Simulation summary

Within AM05, a (100)-oriented film of SrZnAsF (≈8 Å thick, As → Bi substitution at the outermost As sites) is found to have an E$_{vac}$ − E$_{CBM}$ of 2.27 eV. The $\mathrm{P_{C}}$ defect in Hf$_{2}$CSb (R$\bar{3}$m) (on 1 of 7 sublattice sites) was studied in BEEF-vdW (remark: doubtful: it includes the strain energy of another functional's geometry), where its ΔE$_{sub}$ equals 0.12 eV. Within DFT (r2SCAN), Ta$_{5}$Rh (110) (P4/mmm) (6.9 Å slab) is found to have a calculated E$_{gap}$ of 0.00 eV. Within DFT (LDA), HgPb2SnTe4 (P2/m) (remark: doubtful: it includes the strain energy of another functional's geometry) is found to have a formation energy of -0.23 eV per atom. Within DFT (r2SCAN), Ti3V2N4 (C2/m) is found to have a cell volume per atom of 10.0 Å³/atom. A sheet of In5Ga3Te2Se6 (Cm) (1 layer) was studied in r²SCAN+D3(BJ), where its formation energy equals -0.54 eV per atom. ordered MoSe$_{1.5}$Te$_{0.5}$ (C2/m) was studied in optB88-vdW, where its hole conductivity effective mass (directional harmonic mean) equals 1.173 m_e. Mg2Cd3S4Se (Imm2) was studied in HLE16, where its CBM effective mass equals 0.30 m_e. MgHg4SeTe4 (Imm2) was studied in DFT-PBEsol, where its formation energy equals -0.31 eV per atom. PtPd3As (C2/m) was studied in N12, where its formation energy equals -0.31 eV per atom. The $\mathrm{Ga_{Al}}$ defect (10-fold site) in ScV$_{4}$Al$_{8}$ (I4/mmm) (on 1 of 16 sublattice sites) was studied in DFT (r2SCAN), where its a equals 8.956 Å, its lattice constant c equals 5.203 Å, its ⟨d$_{NN}$⟩ (dopant site, 10-fold coordination) equals 2.747 Å and its atomic volume change ΔΩ/Ω$_{0}$ equals -0.175 %. Within DFT (r2SCAN), the $\mathrm{Vac_{Li}}$[0] defect (site 1 of 3) in Li$_{3}$LaAt$_{6}$ (C2) (calculated in a cell of 30 atoms) is found to have a calculated max. energy gap near E$_{F}$ of 3.014 eV and a calculated occupied-unoccupied gap of 0.000 eV. Within DFT-PBEsol, ordered CdS$_{0.5}$Te$_{0.5}$ (100) (Pmn2$_{1}$) (13.1 Å slab) is found to have an E$_{vac}$ − E$_{CBM}$ of 4.24 eV. La5YC3Se3 (Cm) was studied in hybrid DFT (HSE06), where its cell volume per atom equals 23.9 Å³/atom. Within hybrid DFT (HSE06), the (110) surface of C49 TiSi2 (Cmcm) (17.0 Å film) (remark: doubtful: it includes the strain energy of another functional's geometry) is found to have a surface energy of 2.03 J m-2. Within hybrid DFT (HSE06), the (110) surface of KNaPdSe2 (Cmc21) (10.7 Å film) is found to have a calculated lowest direct bandgap of 0.304 eV.